crystal  space group  theory  remark  result
Na2BaAs4  C2/c  DFT-HSE06  -  calculated least direct gap 1.23 eV; calculated band gap with spin-orbit coupling 0.58 eV
CuFeCrS4  No. 91  DFT-HSE06  -  calculated least direct gap 0.60 eV
FePa2GeO8  No. 65  DFT-HSE06  -  calculated least direct gap 3.29 eV; calculated band gap with spin-orbit coupling 3.16 eV
C10H15N5O2  P-1  r2SCAN+rVV10  -  calculated least direct gap 3.15 eV
K2CuP2O7  Pnma  DFT-r2SCAN  -  calculated least direct gap 2.04 eV
Rb2KGaBr4  No. 10  r2SCAN+rVV10  -  calculated least direct gap 3.75 eV
lithium scandate  No. 141  DFT-HSE06  -  calculated least direct gap 5.78 eV; calculated band gap with spin-orbit coupling 5.75 eV
RbSmGeS4  No. 11  r2SCAN+rVV10  4f levels left out  calculated least direct gap 2.66 eV
NaMnVO4  Cmcm  r2SCAN+U  -  calculated least direct gap 2.78 eV
C19H14O2S3  No. 2  DFT-HSE06  -  calculated least direct gap 2.69 eV; calculated band gap with spin-orbit coupling 2.69 eV
YSc5N6  No. 12  DFT-HSE06  -  calculated least direct gap 1.85 eV; calculated band gap with spin-orbit coupling 0.94 eV
Cs3Au2F  No. 63  DFT-HSE06  -  calculated least direct gap 2.56 eV; calculated band gap with spin-orbit coupling 2.53 eV; calculated least direct gap with spin-orbit coupling 2.53 eV
HgInSeCl  P3m1  DFT-HSE06  -  calculated least direct gap 2.46 eV; calculated band gap with spin-orbit coupling 1.35 eV; calculated least direct gap with spin-orbit coupling 2.44 eV
Ca2CrZrO6  No. 14  r2SCAN+U  -  calculated least direct gap 0.87 eV
HgGaAlTe4  No. 82  DFT-HSE06  -  calculated least direct gap 1.91 eV; calculated band gap with spin-orbit coupling 1.60 eV; calculated least direct gap with spin-orbit coupling 1.60 eV
Rb2AgVS4  Fddd  DFT-HSE06  -  calculated least direct gap 2.48 eV; calculated band gap with spin-orbit coupling 2.35 eV
C32H24N2O8Rh2  C2/m  DFT-HSE06  -  calculated least direct gap 2.88 eV; calculated band gap with spin-orbit coupling 2.82 eV
Fr3OI  No. 194  r2SCAN+rVV10  -  calculated least direct gap 1.78 eV; calculated band gap with spin-orbit coupling 1.70 eV; calculated least direct gap with spin-orbit coupling 1.78 eV
Tl3Pm2HoSe6  C2/m  DFT-HSE06  4f levels left out  calculated least direct gap 2.24 eV; calculated band gap with spin-orbit coupling 1.63 eV; calculated least direct gap with spin-orbit coupling 2.07 eV
BaLaAlSe4  No. 11  r2SCAN+rVV10  -  calculated least direct gap 1.93 eV
FrCuUTe3  No. 63  DFT-HSE06  -  calculated least direct gap 1.76 eV
C16H13IN2O  P-1  DFT-HSE06  -  calculated least direct gap 4.11 eV; calculated band gap with spin-orbit coupling 4.05 eV; calculated least direct gap with spin-orbit coupling 4.08 eV
CsZnAlF6  No. 74  DFT-r2SCAN  -  calculated least direct gap 5.87 eV
Ga3O3N  No. 174  DFT-HSE06  -  calculated least direct gap 2.67 eV; calculated band gap with spin-orbit coupling 2.67 eV
YbBr3  R-3  r2SCAN+rVV10  -  calculated least direct gap 0.38 eV; calculated band gap with spin-orbit coupling 0.17 eV
LiTl3S2  C2/m  r2SCAN+rVV10  -  calculated least direct gap 1.73 eV; calculated band gap with spin-orbit coupling 1.16 eV
Fr2AuOH  No. 11  DFT-HSE06  -  calculated least direct gap 3.09 eV; calculated band gap with spin-orbit coupling 2.67 eV; calculated least direct gap with spin-orbit coupling 3.01 eV
C9H18CoN3OS2  No. 2  DFT-HSE06  -  calculated least direct gap 2.63 eV; calculated band gap with spin-orbit coupling 2.61 eV
C18H12F2O6  No. 14  DFT-HSE06  -  calculated least direct gap 4.96 eV; calculated band gap with spin-orbit coupling 4.96 eV
Cs3Ce2SnS6  No. 12  DFT-HSE06  -  calculated least direct gap 0.31 eV
Ce4NiOS6  No. 186  DFT-HSE06  -  calculated least direct gap 1.24 eV
C13H7ClF3NO2S  No. 2  r2SCAN+rVV10  -  calculated least direct gap 2.27 eV